First-principles data

formula, case, functional, remark, result
elementary step C2H2* → 2CH* on the Ru(0001) surface, -, rev-vdW-DF2, not checked against measurements, "energy change of the surface reaction, each species adsorbed on its own -0.42 eV"
fluorine-terminated m-HfO2(-111) with a F surface density of 18.3 nm⁻², "ligand transfer F* + AlCl(CH3)2 → Cl* + AlF(CH3)2, which hands Cl to a top Hf atom (originally bonded to 5 F and 3 O), in-plane supercell area: 1.31 nm2", rev-vdW-DF2//r2SCAN+rVV10, "not checked against measurements; the ligand ends on another atom; the starting site has a lower form; the surface is metastable, as it has a lower form", reaction energy from the separated reactants to the separated products 0.09 eV; desorption energy of the volatile product 0.83 eV
bare (0001) face of cobalt, "reaction [C5H14NSi]* + MoO2Cl2 → Cl* + [C5H14NSi]MoO2Cl* at a full inhibitor layer of (dimethylamino)trimethylsilane (bound by SiMe3(NMe2) → SiC5H14N* + ½ H2; 2.0 per nm²), less one molecule per cell,, 1.47 nm² periodic slab model", r2SCAN+rVV10, not checked against measurements; other bonds change too, energy change of reaction from isolated reactants to adsorbed products -2.78 eV
splitting of chemisorbed Al(C2H5)3I into adsorbed Al(C2H5)3 and an iodine adatom on Al-terminated θ-CuAl2(001), -, r2SCAN+rVV10//rev-vdW-DF2, this method puts whole depositions too far uphill, "energy change of the surface reaction, each species adsorbed on its own -0.31 eV"
the reaction CO* → C* + O* on Rh(211) precovered with 7.5 O per nm², 1.07 nm² cell, optB88-vdW//rev-vdW-DF2, "not checked against measurements; the layer rearranges into a higher form than its reference, and a lower one may exist", "energy change of the surface reaction, each species adsorbed on its own 1.58 eV"
elementary step C2H6* → 2CH3* on the Ni(111) surface, -, RPBE//rev-vdW-DF2, not checked against measurements, "energy change of the surface reaction, each species adsorbed on its own 0.76 eV"
otherwise bare Si(001)-2×1 with one P atom in the nearest like top site that isn't bonded to the site, "reaction PH2* → PH* + H* (decomposition of an adsorbed fragment; the group's H moves to a surface Si atom that is two bonds from its site, and its P atom bonds to a surface Si atom that is bonded to its site) at the two atoms of one dimer (Si-PH2 and Si-H), 2.36 nm² simulation cell", r2SCAN+rVV10, not checked against measurements; a bare dimer is flat rather than buckled in some state, "ΔE_rxn, product at the best site found -0.63 eV"
scission of surface-bound CCCCC into surface-bound CCC and C2 on the Al/Ni termination of NiAl(110), -, optB88-vdW//rev-vdW-DF2, not checked against measurements, "energy change of the surface reaction, each species adsorbed on its own 0.06 eV"
bare Cu(111), "reaction [CH3S]* + Ru(tmm)(CO)3 → [CH3S]Ru(tmm)(CO)2* + CO (Ru(tmm)(CO)3 = tricarbonyl(trimethylenemethane)ruthenium) at a full inhibitor layer of methanethiol (bound by MeSH → CH3S* + ½ H2; 6.1 per nm²), less one molecule per cell,, 1.48 nm² cell", r2SCAN+rVV10, not checked against measurements, energy change of reaction from isolated reactants to adsorbed products -0.25 eV
amorphous SiO2 surface with 1.4 free OH/nm², "etch step (*O)3Si(OH) + HF(g) → (*O)3SiF + H2O(g) (HF replacing OH), Si center with Si-O distances of 1.62, 1.64, 1.64 and 1.66 Å before reaction, 1.62 Å bond cleaved, 1.45 nm² simulation cell", HSE06-D3(BJ)//r2SCAN+rVV10 with a ωB97M-V cluster correction, "not checked against measurements; one patch of a glass that a learned potential made; one site of one small amorphous model; other bonds change too; the surface is metastable, as it has a lower form", "reaction energy from separated reactants to separated products -0.39 eV; reaction energy ΔEr (free reactants to adsorbed products, desorption excluded) -0.72 eV; desorption energy E_des of the volatile product 0.33 eV"
dissociation step acacH(ad) → acac(ad) + H(ad) on the Ir(111) facet, "Hacac: acetylacetone (enol), acac: acetylacetonate", r2SCAN+rVV10//rev-vdW-DF2, not checked against measurements, "energy change of the surface reaction, each species adsorbed on its own -0.12 eV"
MoO2(HBr)(NH)* → MoO2(NH)* + HBr* on the Mo/N-terminated β-Mo2N(001) surface, -, optB88-vdW//rev-vdW-DF2, this method puts whole depositions too far uphill, "energy change of the surface reaction, each species adsorbed on its own -0.24 eV"
the reaction CH2N* → HCN* + H* on Al/Ir-terminated IrAl(110), -, r2SCAN+rVV10//rev-vdW-DF2, not checked against measurements, "energy change of the surface reaction, each species adsorbed on its own 0.17 eV"
clean α-Al2O3(0001), "etch step *OH + *OH → *O + H2O(g) (H2O forming from OH and a neighbouring OH; once the site has reacted with 2 HCl), in-plane supercell area: 1.37 nm2", ωB97M-V//r2SCAN+rVV10, not checked against measurements; other bonds change too; the initial surface may have a lower form, "reaction energy to the separated products, at the best site found 2.82 eV"
amorphous Ta2O5 film surface with an areal OH density of 4.7/nm², "reaction Mo(cht)(CO)3 → Mo(cht)(CO)2* + CO (Mo(cht)(CO)3 = tricarbonyl(cycloheptatriene)molybdenum), 1.27 nm² periodic slab model", rev-vdW-DF2//r2SCAN+rVV10, not checked against measurements; one patch of a glass that a learned potential made; other bonds change too; the slab has a lower form, energy change of reaction from isolated reactants to adsorbed products -0.29 eV; reaction energy from the separated reactants to the separated products 0.16 eV; E_des of the gaseous product 0.45 eV
the reaction MoCp(CO)2(NO)* → MoCp(CO)2* + NO* on Mo(321), -, rev-vdW-DF2, this method puts whole depositions too far uphill, "energy change of the surface reaction, each species adsorbed on its own -0.19 eV"